{"compound": "Ba2CaMg6Sb6", "space_group": "P-31m", "method": "r2SCAN+D4", "remark": "doubtful: it includes the strain energy of another functional's geometry", "formation energy referenced to the P-3m1 phases of CaMg2Sb2 and BaMg2Sb2 [meV per atom]": 15.60}
{"compound": "BaCa2Mg6Sb6", "space_group": "#162", "method": "r2SCAN+D4", "remark": "doubtful: it includes the strain energy of another functional's geometry", "formation energy referenced to the P-3m1 phases of CaMg2Sb2 and BaMg2Sb2 [meV per atom]": 16.85}